3C-carborundum in F-43m
functional: DFT (LDA)
maximum zone-centre vibrational frequency of the computational cell: 830.5 cm^-1